[LAK on r2SCAN geometries] a-In-Ga-O (cation ratio In:Ga = 1:5), Ga atom (bonded to 4 O; 3.17 Å from the defect) at an O vacancy (charge 0; the missing O was bonded to 3 Ga; nearest metals Ga at 1.4 Å, Ga at 1.6 Å, Ga at 2.8 Å, Ga at 3.2 Å and Ga at 3.4 Å) (remark: such values missed their lab check; a learned potential made the glass): ⁷¹Ga QCC (C_Q) = -16.9 MHz
[HSE06 on r2SCAN geometries] amorphous Ga-Zn oxide (Ga:Zn = 5:1), Ga atom (bonded to 4 O; 2.95 Å from the defect) at interstitial H (charge -1; as H on metal; nearest metals Ga at 1.6 Å, Ga at 1.7 Å, Ga at 2.8 Å, Ga at 3.0 Å and Ga at 3.1 Å) (remark: such values missed their lab check; a learned potential made the glass; usually not the lowest form at this charge; the sign means little, as η is near 1): ⁷¹Ga QCC (C_Q) = -10.6 MHz
[r2SCAN] a-Ga-Zn-O (cation ratio Ga:Zn = 2:1), Ga atom (bonded to 4 O; 3.61 Å from the defect) at an O vacancy holding two H (charge +2; as one H on metal and a hydroxyl; the missing O was bonded to 2 Ga and 2 Zn; nearest metals Ga at 1.7 Å, Ga at 2.3 Å, Zn at 2.4 Å, Zn at 2.5 Å and Ga at 3.5 Å) (remark: such values missed their lab check; a learned potential made the glass): ⁷¹Ga QCC (C_Q) = -14.4 MHz, EFG asymmetry parameter η = 0.26
[r2SCAN] a-In–Ga–Zn–O with cation ratio In:Ga:Zn = 2:1:3, Ga atom (bonded to 4 O; 3.79 Å from the defect) at interstitial H (charge -1; as H on metal; nearest metals In at 1.9 Å, In at 2.0 Å, In at 3.0 Å, Zn at 3.5 Å and Zn at 3.6 Å) (remark: such values missed their lab check; a learned potential made the glass; usually not the lowest form at this charge; includes a lasting rearrangement of the glass): ⁷¹Ga QCC (C_Q) = 11.5 MHz, EFG asymmetry parameter η = 0.46
[LAK on r2SCAN geometries] a-In-Ga-O (cation ratio In:Ga = 1:1), Ga atom (bonded to 4 O; 3.22 Å from the defect) at interstitial H (charge -1; as H on metal; nearest metals In at 1.8 Å, In at 2.2 Å, In at 2.5 Å, Ga at 3.0 Å and Ga at 3.2 Å) (remark: such values missed their lab check; a learned potential made the glass; usually not the lowest form at this charge; the sign means little, as η is near 1): ⁷¹Ga QCC (C_Q) = 14.0 MHz
[LAK on r2SCAN geometries] a-In–Ga–Zn–O with cation ratio In:Ga:Zn = 1:4:1, Ga atom (bonded to 4 O; 3.75 Å from the defect) at an O vacancy (charge +2; the missing O was bonded to 2 Ga and 1 Zn; nearest metals Ga at 2.2 Å, Zn at 2.5 Å, Ga at 2.9 Å, Ga at 3.0 Å and Ga at 3.2 Å) (remark: such values missed their lab check; a learned potential made the glass; includes a lasting rearrangement of the glass): ⁷¹Ga QCC (C_Q) = 18.8 MHz
[r2SCAN] amorphous In-Ga-Zn oxide (In:Ga:Zn = 2:1:2), Ga atom (bonded to 4 O; 3.98 Å from the defect) at an O vacancy holding two H (charge +2; as one H on metal and a hydroxyl; the missing O was bonded to 2 In and 1 Zn; nearest metals In at 1.8 Å, Zn at 2.5 Å, Zn at 2.7 Å, In at 2.8 Å and Zn at 3.2 Å) (remark: such values missed their lab check; a learned potential made the glass; the structure isn't a minimum in HSE06; includes a lasting rearrangement of the glass): ⁷¹Ga QCC (C_Q) = 21.2 MHz, EFG asymmetry parameter η = 0.14
[HSE06 on r2SCAN geometries] a-In–Ga–Zn–O with cation ratio In:Ga:Zn = 1:1:2, Ga atom (bonded to 4 O; 3.61 Å from the defect) at an O vacancy (charge +2; the missing O was bonded to 1 In, 1 Ga and 1 Zn; nearest metals In at 2.2 Å, Ga at 2.3 Å, Zn at 2.4 Å, Zn at 3.2 Å and Zn at 3.3 Å) (remark: such values missed their lab check; a learned potential made the glass): ⁷¹Ga QCC (C_Q) = -23.1 MHz
[r2SCAN with semicore states] a-In-Ga-O (cation ratio In:Ga = 1:2), Ga atom (bonded to 5 O at 1.84 to 2.17 Å), quenched, defect-free, sample ID 6 (remark: such values missed their lab check; a learned potential made the glass): ⁷¹Ga QCC (C_Q) = -14.0 MHz
[LAK on r2SCAN geometries] a-In–Ga–Zn–O with cation ratio In:Ga:Zn = 10:1:1, Ga atom (bonded to 4 O; 3.80 Å from the defect) at an O vacancy (charge 0; the missing O was bonded to 2 In and 1 Ga; nearest metals In at 1.7 Å, Ga at 1.8 Å, In at 2.6 Å, Zn at 3.7 Å and Ga at 3.8 Å) (remark: such values missed their lab check; a learned potential made the glass): ⁷¹Ga QCC (C_Q) = 15.0 MHz
[r2SCAN with semicore states] a-In-Ga-O (cation ratio In:Ga = 2:1), Ga atom (bonded to 4 O at 1.82 to 1.91 Å), quenched, defect-free, sample ID 8 (remark: such values missed their lab check; a learned potential made the glass): ⁷¹Ga QCC (C_Q) = 19.1 MHz
[HSE06 on r2SCAN geometries] a-Ga-Zn-O (cation ratio Ga:Zn = 1:1), Ga atom (bonded to 4 O; 3.53 Å from the defect) at an O vacancy with one H 2.2 Å away (charge -1; as H on metal; the missing O was bonded to 1 Ga and 3 Zn; the metals nearest to the vacant site are Zn at 1.5 Å, Zn at 1.9 Å, Zn at 2.1 Å, Ga at 2.3 Å and Ga at 3.4 Å) (remark: such values missed their lab check; a learned potential made the glass; the structure isn't a minimum in HSE06; metals trap two of the electrons): ⁷¹Ga QCC (C_Q) = 10.8 MHz
[HSE06 on r2SCAN geometries] Ga2O3 (amorphous), Ga atom (bonded to 5 O; 3.13 Å from the defect) at an O vacancy (charge 0; the missing O was bonded to 4 Ga; nearest metals Ga at 2.0 Å, Ga at 2.1 Å, Ga at 2.3 Å, Ga at 2.3 Å and Ga at 3.1 Å) (remark: such values missed their lab check; a learned potential made the glass): ⁷¹Ga QCC (C_Q) = 17.9 MHz
[LAK on r2SCAN geometries] a-Ga-Zn-O (cation ratio Ga:Zn = 1:5), Ga atom (with a share of the trapped electrons; neighbours O at 1.88, 1.88 and 1.99 Å; nearest metal Zn at 2.50 Å; 2.54 Å from the defect) at interstitial H (charge -1; as a hydroxyl; nearest metals Zn at 2.3 Å, Zn at 2.4 Å, Zn at 2.5 Å, Ga at 2.5 Å and Zn at 2.7 Å) (remark: such values missed their lab check; a learned potential made the glass; metals trap two of the electrons, and in HSE06 such forms are almost never as stable as charge +1; includes a lasting rearrangement of the glass): ⁷¹Ga QCC (C_Q) = -23.2 MHz, EFG asymmetry parameter η = 0.50
[r2SCAN with semicore states] a-In–Ga–Zn–O with cation ratio In:Ga:Zn = 1:2:1, Ga atom (bonded to 5 O at 1.88 to 2.02 Å), quenched, defect-free, sample ID 8 (remark: such values missed their lab check; a learned potential made the glass): ⁷¹Ga QCC (C_Q) = -16.0 MHz
[r2SCAN with semicore states] a-In–Ga–Zn–O with cation ratio In:Ga:Zn = 2:3:1, Ga atom (bonded to 5 O at 1.85 to 2.06 Å), quenched, defect-free, sample ID 5 (remark: such values missed their lab check; a learned potential made the glass): ⁷¹Ga QCC (C_Q) = -15.5 MHz
[LAK on r2SCAN geometries] a-In–Ga–Zn–O with cation ratio In:Ga:Zn = 3:2:1, Ga atom (bonded to 4 O; to 5 O without the defect; 3.30 Å from the defect) at interstitial H (charge -1; as a hydroxyl; nearest metals Ga at 2.3 Å, Ga at 2.5 Å, In at 2.6 Å, In at 3.1 Å and In at 3.2 Å) (remark: such values missed their lab check; a learned potential made the glass; metals trap two of the electrons, and in HSE06 such forms are almost never as stable as charge +1; includes a lasting rearrangement of the glass): ⁷¹Ga QCC (C_Q) = -17.7 MHz
[LAK on r2SCAN geometries] amorphous In-Ga-Zn oxide (In:Ga:Zn = 1:3:2), Ga atom (bonded to 4 O at 1.83 to 1.89 Å) (the higher in coupling of 2 such), defect-free, quenched sample 8 (remark: such values missed their lab check; a learned potential made the glass): ⁷¹Ga QCC (C_Q) = 13.2 MHz
[LAK on r2SCAN geometries] amorphous In-Ga-Zn oxide (In:Ga:Zn = 1:1:4), Ga atom (bonded to 4 O; 3.86 Å from the defect) at an O vacancy (charge 0; the missing O was bonded to 4 Zn; nearest metals Zn at 1.6 Å, Zn at 1.9 Å, Zn at 1.9 Å, Zn at 3.0 Å and In at 3.6 Å) (remark: such values missed their lab check; a learned potential made the glass): ⁷¹Ga QCC (C_Q) = 15.5 MHz
[LAK on r2SCAN geometries] amorphous In-Ga-Zn oxide (In:Ga:Zn = 5:1:6), Ga atom (bonded to 4 O at 1.82 to 1.87 Å), defect-free, quenched sample 7 (remark: such values missed their lab check; a learned potential made the glass): ⁷¹Ga QCC (C_Q) = -6.3 MHz
[r2SCAN] a-Ga-Zn-O (cation ratio Ga:Zn = 1:2), Ga atom (neighbours O at 1.82, 1.88 and 1.88 Å; H at 1.59 Å; nearest metal Zn at 2.82 Å; 1.59 Å from the defect) at interstitial H (charge -1; as H on metal; nearest metals Ga at 1.6 Å, Zn at 1.7 Å, Zn at 2.8 Å, Ga at 3.1 Å and Zn at 3.4 Å) (remark: such values missed their lab check; a learned potential made the glass; usually not the lowest form at this charge; includes a lasting rearrangement of the glass): ⁷¹Ga QCC (C_Q) = 9.5 MHz, EFG asymmetry parameter η = 0.35
[LAK on r2SCAN geometries] a-In–Ga–Zn–O with cation ratio In:Ga:Zn = 4:1:1, Ga atom (bonded to 4 O; 3.45 Å from the defect) at an O vacancy holding one H (charge -1; as H on metal; the missing O was bonded to 2 In, 1 Ga and 1 Zn; nearest metals Zn at 2.0 Å, In at 2.2 Å, In at 2.3 Å, Ga at 2.5 Å and Ga at 3.3 Å) (remark: such values missed their lab check; a learned potential made the glass; it may ionize in a larger cell; metals trap two of the electrons, and in HSE06 such forms are almost never as stable as charge +1): ⁷¹Ga QCC (C_Q) = 13.8 MHz